First-principles data

LC-ωPBE-D3(BJ)/SMD//B3LYP-D4 gives Hf-N bond breaking by aqueous H$_3$PO$_4$ etchant on surface-oxidized Hf nitride (surface cluster model Hf(OH)$_3$-NHHf(OH)$_3$) (extra explicit waters: 3, etchant: 1 M, path: new group binds to the metal first) (remark: this method missed its lab check; includes the metal's uptake of water; the metal may hold too few waters; forms with a further bridge, which can be much lower, were left out) a reactant-complex free energy at 25 °C, referenced to the free reactants of -186.3 kJ mol⁻¹, a ΔG of TS1 for Hf-O bond formation at 25 °C with respect to the separate reactants of -170.2 kJ mol⁻¹, a Gibbs free energy of the first intermediate (bond intact, new non-water ligand on the metal) relative to the separated reactants at 25 °C of -219.5 kJ mol⁻¹, a G(TS2) − ΣG(isolated reactants) for the Hf–O bond-forming step at 25 °C of -196.4 kJ mol⁻¹ and a G(INT2) − G(separated reactants) at 25 °C (bond intact, new non-aqua ligand on the metal) of -239.3 kJ mol⁻¹.
r2SCAN+rVV10 gives initially clean beta-Si$_3$N$_4$(10-10) after adsorption of 1.5 × 10¹⁴ HBr molecules/cm² (cell area 1.32 nm²) (remark: a rebuilt layer, which a real surface needn't reach; from a provisional projection) a mean ICOHP of the intact N–Si back bonds before modification, for surface N bonded to 1 H of the added atoms of -10.63 eV and a final-state average ICOHP of the unbroken back bonds to Si of surface N atoms having 1 added H neighbors of -8.65 eV.
optB86b-vdW on r2SCAN geometries gives Nb at the Rh position (Nb$_\text{Rh}$) in RhAl (#221) (remark: not checked against measurements) a solution energy of Nb relative to bulk Nb and bulk Rh of 2.82 eV.
PBEsol ΔSCF on r2SCAN+rVV10 geometries predicts that a surface Hf atom (bonded to 6 O, and to I of the adsorbate; 1.4 Å below the adsorbate-free surface's top heavy atom; one of 4 alike) beside intact adsorbed HfI4 on bare monoclinic HfO2(-111) (coverage 0.76 per nm²) (remark: its lab check passed, but had no case like this; its calibration, in a metal, may not carry over; less sure for a transition metal in a compound) has a BE(Hf 4f7/2) relative to E$_{vac}$ of the surface prior to adsorption (single-line experimental calibration) of 21.07 eV.
r2SCAN on HSE06 geometries predicts that the P-Sb pair (P$_\text{Ge}$–Sb$_\text{Si}$) in zinc blende SiGe (an ordered alloy, charge +1, spin 1/2, about C3v symmetry, nucleus: Si with 4 Ge at 2.39 to 2.40 Å, 9.64 Å from the atom with the most spin, mean of 3 alike) (remark: rough, as it's sensitive to the k-mesh; the isotropic part lacks core polarization) has an isotropic hyperfine interaction with the ²⁹Si nucleus of -17.4 MHz and a b(²⁹Si) (A∥ = a + 2b) of -0.29 MHz.
rev-vdW-DF2//r2SCAN+rVV10 predicts that the ligand transfer Cl* + Zn(C2H5)2 → C2H5* + ZnCl(C2H5), which hands C2H5 to a top Zn atom (originally bonded to 4 Cl) on (100) crystal face of the δ form of ZnCl$_2$ (cell area 1.82 nm²) (remark: not checked against measurements) has a ΔE$_{ads}$ before reaction (negative if bound) of -0.45 eV, an energy of the separated products relative to the separated reactants of 0.43 eV, a reaction energy before product desorption, relative to the separated reactants of 0.20 eV, a product desorption energy of 0.23 eV and a reaction energy with the surface in its lowest-energy configuration found, separated reactants to separated products of 0.32 eV.
G0W0@r2SCAN + r2SCAN+rVV10 relaxation energies predicts that Sb at the Cd position (Sb$_\text{Cd}$) in Mg$_3$CdTe$_4$ (#215) (alloy with ordered site occupancies) (remark: spin-orbit coupling matters here, and is left out; a charge may not be stable; the host's gap may be too narrow; not converged with the cell's size; not checked against measurements) has a double donor level (+2/+1) above E$_v$ of 0.41 eV.
ωB97M-V/C-PCM//B3LYP-D4 predicts that the aqueous oxidation of the Si-H bond of Si-H at a corner of a ten-atom cage cut from silicon and capped with H, as on a (111) face (a cluster model of silicon) by H2O2 with HCl (3 more explicit waters, c(etchant) = 1 mol/L, etchant preassembled, oxidation in one step) (remark: this method missed its lab check; the change with temperature is unreliable; B3LYP-D4 and ωB97M-V disagree, so the saddle may be misplaced; probably too high, as this functional overestimates saddles with a long O-O bond) has a base-10 logarithm of the per-bond Eyring rate in s⁻¹ at 80 °C and a pre-associated etchant concentration of 1 mol L⁻¹ of -9.1.